Simulation summary

Si-I, selenium-platinum pair (Se_Si–Pt_Si), spin-polarized, total moment 0 μB at charge state +2 and 1 μB at charge state +1 by DD-r2SCAN (remark: such values missed their lab check) -> Franck–Condon shift dFC in charge state +2, from the geometry of charge state +1 0.12 eV, Huang–Rhys factor in charge state +2, starting from the geometry of charge state +1 6.3, effective mode energy in charge state +2, one-dimensional +2/+1 configuration coordinate 20 meV, Franck–Condon shift dFC in charge state +1, from the geometry of charge state +2 0.12 eV, Huang–Rhys factor in charge state +1, starting from the geometry of charge state +2 6.2, effective mode energy in charge state +1, one-dimensional +2/+1 configuration coordinate 20 meV
w-AlN, vacancy-zinc pair (V_Al–Zn_Al), spin-polarized, total moment 2 μB at charge state 0 and 3 μB at charge state -1 by HSE06 (remark: the spin is unsure; may be a broken-symmetry spin state; such values missed their lab check) -> Franck–Condon shift dFC in charge state 0, from the geometry of charge state -1 0.55 eV, Huang–Rhys factor in charge state 0, starting from the geometry of charge state -1 8.6, effective mode energy in charge state 0, one-dimensional 0/-1 configuration coordinate 51 meV, Franck–Condon shift dFC in charge state -1, from the geometry of charge state 0 0.46 eV, Huang–Rhys factor in charge state -1, starting from the geometry of charge state 0 7.5, effective mode energy in charge state -1, one-dimensional 0/-1 configuration coordinate 46 meV
zinc-blende InP (F-43m), titanium replacing indium, spin-polarized, total moment 0 μB at charge state +1 and 1 μB at charge state 0 by HSE06 (remark: such values missed their lab check) -> Franck–Condon shift dFC in charge state +1, from the geometry of charge state 0 0.20 eV, Huang–Rhys factor in charge state +1, starting from the geometry of charge state 0 7.4, effective mode energy in charge state +1, one-dimensional +1/0 configuration coordinate 25 meV, Franck–Condon shift dFC in charge state 0, from the geometry of charge state +1 0.20 eV, Huang–Rhys factor in charge state 0, starting from the geometry of charge state +1 7.4, effective mode energy in charge state 0, one-dimensional +1/0 configuration coordinate 25 meV
rutile SnO2 (P42/mnm), Re on Sn's site, net spin 1 μB at charge +2 and 2 μB at charge +1 by HISS (remark: such values missed their lab check) -> Franck–Condon shift dFC in charge state +2, from the geometry of charge state +1 0.98 eV, Huang–Rhys factor in charge state +2, starting from the geometry of charge state +1 17, effective mode energy in charge state +2, one-dimensional +2/+1 configuration coordinate 52 meV, Franck–Condon shift dFC in charge state +1, from the geometry of charge state +2 0.94 eV, Huang–Rhys factor in charge state +1, starting from the geometry of charge state +2 17, effective mode energy in charge state +1, one-dimensional +2/+1 configuration coordinate 51 meV
rhombohedral AlLaO3, scandium replacing aluminum, spin-polarized, total moment 1 μB at charge state +1 and 0 μB at charge state 0 by DD-r2SCAN (remark: from an extrapolated curve; such values missed their lab check) -> Franck–Condon shift dFC in charge state +1, from the geometry of charge state 0 1.00 eV, Huang–Rhys factor in charge state +1, starting from the geometry of charge state 0 27
zinc-blende ZnTe, vacancy on the zinc sublattice, spin-polarized, total moment 0 μB at charge state 0 and 1 μB at charge state -1 by HISS (remark: the spin is unsure; from an extrapolated curve; such values missed their lab check) -> Franck–Condon shift dFC in charge state 0, from the geometry of charge state -1 0.92 eV
zinc-blende SiGe, vacancy-carbon pair (V_Ge–C_Si), chemically ordered alloy, total spin moment of 1 μ_B in the -1 charge state and 0 μ_B in the -2 charge state by HSE06 (remark: the same atoms are lower as another defect; such values missed their lab check) -> Franck–Condon shift dFC in charge state -1, from the geometry of charge state -2 0.17 eV, Huang–Rhys factor in charge state -1, starting from the geometry of charge state -2 7.2, effective mode energy in charge state -1, one-dimensional -1/-2 configuration coordinate 24 meV, Franck–Condon shift dFC in charge state -2, from the geometry of charge state -1 0.14 eV, Huang–Rhys factor in charge state -2, starting from the geometry of charge state -1 6.3, effective mode energy in charge state -2, one-dimensional -1/-2 configuration coordinate 22 meV
beta-Si3N4, tantalum interstitial defect, total magnetic moment 0 μB for q = -1 and 1 μB for q = -2, metastable configuration at q = -1 by DD-r2SCAN (remark: one charge is never the lowest (negative U); a lower electronic state was found; the same atoms are lower as another defect; such values missed their lab check) -> Franck–Condon shift dFC in charge state -1, from the geometry of charge state -2 0.60 eV, Huang–Rhys factor in charge state -1, starting from the geometry of charge state -2 11, effective mode energy in charge state -1, one-dimensional -1/-2 configuration coordinate 44 meV, Franck–Condon shift dFC in charge state -2, from the geometry of charge state -1 0.59 eV, Huang–Rhys factor in charge state -2, starting from the geometry of charge state -1 9.9, effective mode energy in charge state -2, one-dimensional -1/-2 configuration coordinate 46 meV
4H-SiC (P63mc), Sc on Si's site next to a vacancy of C, on the hexagonal site of C and the quasi-cubic site of Si, net spin 0 μB at charge +1 and 1 μB at charge 0 by r²SCAN (remark: such values missed their lab check) -> Franck–Condon shift dFC in charge state +1, from the geometry of charge state 0 0.45 eV, Huang–Rhys factor in charge state +1, starting from the geometry of charge state 0 9.4, effective mode energy in charge state +1, one-dimensional +1/0 configuration coordinate 42 meV, Franck–Condon shift dFC in charge state 0, from the geometry of charge state +1 0.43 eV, Huang–Rhys factor in charge state 0, starting from the geometry of charge state +1 9.0, effective mode energy in charge state 0, one-dimensional +1/0 configuration coordinate 42 meV
monoclinic ZrO2 (P2_1/c), nitrogen interstitial defect, total magnetic moment 0 μB for q = +1 and 1 μB for q = 0, metastable configuration at q = +1 by r²SCAN (remark: a lower electronic state was found; one charge is never the lowest (negative U); from an extrapolated curve; such values missed their lab check) -> Franck–Condon shift dFC in charge state 0, from the geometry of charge state +1 4.16 eV
wurtzite GaN (P6_3mc), beryllium-aluminum pair (Be_Ga–Al_Ga), spin-polarized, total moment 1 μB at charge state 0 and 0 μB at charge state -1 by HISS (remark: from an extrapolated curve; such values missed their lab check) -> Franck–Condon shift dFC in charge state 0, from the geometry of charge state -1 1.28 eV, Huang–Rhys factor in charge state 0, starting from the geometry of charge state -1 31
wurtzite ZnO (P63mc), Cu on Zn's site, net spin 2 μB at charge +1 and 1 μB at charge 0 by HSE06 (remark: from an extrapolated curve; such values missed their lab check) -> Franck–Condon shift dFC in charge state +1, from the geometry of charge state 0 0.58 eV, Huang–Rhys factor in charge state +1, starting from the geometry of charge state 0 14
alpha-Al2O3 (R-3c), interstitial aluminum, total magnetic moment 1 μB for q = 0 and 0 μB for q = -1, metastable configuration at q = -1 by DD-r2SCAN (remark: such values missed their lab check) -> Franck–Condon shift dFC in charge state 0, from the geometry of charge state -1 1.72 eV, Huang–Rhys factor in charge state 0, starting from the geometry of charge state -1 31, effective mode energy in charge state 0, one-dimensional 0/-1 configuration coordinate 48 meV, Franck–Condon shift dFC in charge state -1, from the geometry of charge state 0 1.73 eV, Huang–Rhys factor in charge state -1, starting from the geometry of charge state 0 29, effective mode energy in charge state -1, one-dimensional 0/-1 configuration coordinate 53 meV
B1 MgO, rhodium replacing magnesium, spin-polarized, total moment 1 μB at charge state 0 and 2 μB at charge state -1 by HISS (remark: such values missed their lab check) -> Franck–Condon shift dFC in charge state 0, from the geometry of charge state -1 1.63 eV, Huang–Rhys factor in charge state 0, starting from the geometry of charge state -1 23, effective mode energy in charge state 0, one-dimensional 0/-1 configuration coordinate 65 meV, Franck–Condon shift dFC in charge state -1, from the geometry of charge state 0 1.76 eV, Huang–Rhys factor in charge state -1, starting from the geometry of charge state 0 25, effective mode energy in charge state -1, one-dimensional 0/-1 configuration coordinate 65 meV
monoclinic HfO2 (P2_1/c), hydrogen-titanium pair (H_i–Ti_Hf), total magnetic moment 0 μB for q = +1 and 1 μB for q = 0, metastable configuration at q = +1 by DD-r2SCAN (remark: such values missed their lab check) -> Franck–Condon shift dFC in charge state +1, from the geometry of charge state 0 1.06 eV, Huang–Rhys factor in charge state +1, starting from the geometry of charge state 0 19, effective mode energy in charge state +1, one-dimensional +1/0 configuration coordinate 48 meV, Franck–Condon shift dFC in charge state 0, from the geometry of charge state +1 1.10 eV, Huang–Rhys factor in charge state 0, starting from the geometry of charge state +1 21, effective mode energy in charge state 0, one-dimensional +1/0 configuration coordinate 46 meV
zinc-blende GaP (F-43m), interstitial gallium, spin-polarized, total moment 0 μB at charge state +1 and 1 μB at charge state 0 by DD-r2SCAN (remark: one charge is never the lowest (negative U); such values missed their lab check) -> Franck–Condon shift dFC in charge state +1, from the geometry of charge state 0 1.02 eV